First-principles data

According to ωB97M-V/SMD//B3LYP-D4, the aqueous etch step in which H2O cleaves the Si-Si bond of SiF$_3$-Si(SiH$_3$)(GeH$_3$)$_2$ (cluster model of SiGe) (pure water, 3 explicit water molecules added, via the associative pathway) (remark: this method missed its lab check) has a relative electronic energy of the pre-reactive complex (separated reactants set to zero) of -28.0 kJ mol⁻¹, a TS1 electronic energy relative to infinitely separated reactants (Si-O bond forming, H transferring) of 9.8 kJ mol⁻¹, an electronic energy of the adduct intermediate relative to the separated reactants of -46.6 kJ mol⁻¹, a ZPE-uncorrected electronic energy of TS2 relative to separated reactants, Si-Si breaking plus 2 H transfers of 25.4 kJ mol⁻¹ and an E$_{el}$(product complex) − E$_{el}$(separated reactants) of -118.2 kJ mol⁻¹.
According to RPBE//rev-vdW-DF2, the reaction Rh(Me-amd)(CO)2* → Rh(CO)2* + Me-amd* on Rh(111) precovered with 7.6 CO per nm² (1.57 nm² cell, Me-amd: N,N'-dimethylacetamidinate) (remark: the reactant is unbound in this method, so this means little) has a forward activation barrier from the adsorbed reactant of 0.02 eV.
According to r2SCAN molecular dynamics, the recoil ejection of Pd from the surface of clean (100) surface of palladium (outermost palladium atom, bonded to 8 Pd neighbors in the surface, launched outward along the normal with 5.426 eV, 1.21 nm² surface cell at 0 K, one trajectory) has a peak retarding force on the recoiling palladium atom of 1.78 eV/Å, a height gained by the palladium atom at the force maximum of 1.68 Å, a zenith angle of the direction of travel as the ejected Pd clears the surface of 0 degrees, a lateral kinetic energy of the Pd atom as it clears the surface of 0.00 eV, a kinetic energy of the substrate when Pd clears the surface of 0.24 eV and a maximum substrate atom displacement at the moment of Pd escape of 0.11 Å.
At the HSE06 on r2SCAN geometries level, interstitial Ti at the Lomer edge dislocation in Ge (Fd-3m) (Burgers vector 1/2⟨110⟩, line along ⟨110⟩, glide plane (001), core structure: 5/7 ring, one defect per 16.1 Å of line) (remark: the same calculation in r2SCAN missed its lab check in Si; may be much too strong, as the cell's other dislocations add to the shear; an electronic state is unsure; the crystal between the cell's cores is strongly sheared) shows an E$_{bind}$ to the dislocation, positive when bound, E$_F$ at 12% of E$_g$ from the valence band maximum, q$_{core}$ = +1 and q$_{bulk}$ = +2 of 0.44 eV and a dislocation binding energy of the defect with charge +1, positive if attractive of 0.52 eV.
At the hybrid DFT (HSE06) level, an As-for-Te substitution (AsTe) in monoclinic BiSbTe$_3$ (P2/m, No. 10) (ordered alloy, 2n site with mixed 1 Sb / 2 Bi coordination, mean neighbour distance 3.04 Å) (remark: this method missed its lab check) shows a max. stable charge state q of 0.00 e and a q$_{min}$ (lowest stable charge state) of -1 e.
According to r2SCAN+rVV10, a C atom (in C4H13HfN2O; bonded to 3 H and N; one of 4 alike) of the adsorbed product of the step O-Hf(NMe2)3* + H2O → O-Hf(NMe2)2(OH)* + HNMe2 (earlier: Hf(NMe2)4 binds at O-H and loses NMe2 as HNMe2) on hydroxyl-covered monoclinic ZrO$_2$($\bar{1}$11) with a bridging OH density of 4.5 × 10¹⁴ cm⁻² (areal coverage of 0.75 per square nanometer) (remark: the product may have lower forms) has a shortest C–H bond length of 1.09 Å, a maximum C–H bond length of 1.10 Å, a d_C-N of 1.46 Å and a height relative to the topmost heavy atom of the surface before adsorption of 1.7 Å.
At the hybrid DFT (HSE06) level, a complex of a Mg-for-Al substitution and an interstitial Cu atom ($\mathrm{Mg_{Al}}$–$\mathrm{Cu_{i}}$) in alpha-aluminum(III) oxide (R$\bar{3}$c, No. 167) (charge -1, spin 1/2, about C3 symmetry, nucleus: O with 4 Al at 1.92 to 2.05 Å and 1 Cu at 2.18 Å, 3.9 Å from the atom with the most spin, mean of 3 alike) (remark: this charge is never the stable one) shows a Fermi contact hyperfine coupling a$_{iso}$ of ¹⁷O of -6.79 MHz, an electron–nuclear dipolar coupling constant T for ¹⁷O (A∥ = A$_{iso}$ + 2T) of -0.82 MHz, a ¹⁷O quadrupole coupling constant of 1.80 MHz, an EFG asymmetry parameter η of 0.45, a local spin population from Voronoi analysis of 0.004 electrons and a l = 0 projected spin population in the atom's PAW sphere of 0.001 electrons.
According to hybrid DFT (HSE06), a complex of an Y-for-Hf substitution and an interstitial Li atom ($\mathrm{Y_{Hf}}$–$\mathrm{Li_{i}}$) in monoclinic hafnium(IV) oxide (charge -1, spin 1/2, about C1 symmetry, nucleus: Li with 5 O at 1.84 to 2.12 Å and 2 Hf at 2.44 to 2.59 Å, part of the defect, 2.44 Å from the atom with the most spin) (remark: this charge is never the stable one) has an A(⁷Li) principal value (smallest in magnitude) of -0.76 MHz, an intermediate-magnitude principal value of the ⁷Li hyperfine tensor of -1.11 MHz and a largest-magnitude principal value of the ⁷Li hyperfine tensor of 1.18 MHz.
At the hybrid DFT (HSE06) level, a complex of a P-for-Si substitution and an Y-for-Zr substitution (PSi–YZr) in tetragonal zirconium(IV) silicate (I4$_1$/amd, No. 141) (charge +1, spin 1/2, about Cs symmetry, nucleus: O with 1 Si at 1.59 Å, 1 Zr at 2.14 Å and 1 Y at 2.35 Å, 2.52 Å from the atom with the most spin) shows a Fermi contact hyperfine coupling a$_{iso}$ of ¹⁷O of -1.12 MHz, an electron–nuclear dipolar coupling constant T for ¹⁷O (A∥ = A$_{iso}$ + 2T) of -5.08 MHz, a ¹⁷O quadrupole coupling constant of -2.96 MHz, an EFG asymmetry parameter η of 0.02, a local spin population from Voronoi analysis of 0.029 electrons and a p-orbital spin population in the atom's PAW sphere of 0.026 electrons.
According to HSE06 on r2SCAN geometries, an In atom (bonded to 6 O at 2.12 to 2.34 Å) in non-crystalline In-Zn oxide of metal composition In:Zn = 2:1 (defect-free, melt-quenched sample 7) (remark: such values missed their lab check, which had only other elements; a learned potential made the glass) has a ¹¹⁵In NMR quadrupolar coupling parameter C_Q of 182 MHz.
At the DFT (PBEsol) level, Mo replacing Si at the (112)[1$\bar{1}$0] STGB in C11b WSi$_2$ (A = 0.82 nm² per solute) (remark: not checked against measurements) shows a Rice-Wang ΔW$_{sep}$ per solute, most favorable free-surface site on either side of the fracture (< 0 embrittling) of 0.08 eV.
At the DFT (r2SCAN) level, substitutional Co on Al sites at the IrAl(110)/O-terminated α-quartz SiO$_2$(0001) coincidence interface (A = 1.27 nm² per solute, coincidence lattice of 10:6 surface meshes, azimuthal rotation 0°, SiO$_2$ strained by 1.4% and -0.6%) (remark: not checked against measurements; an idealized interface, with no sites tried inside the SiO2; the partner has distorted; the host has moments that may be an artifact) shows a segregation energy at the most stable site, relative to a substitutional site in bulk IrAl (negative = favorable segregation) of 0.50 eV.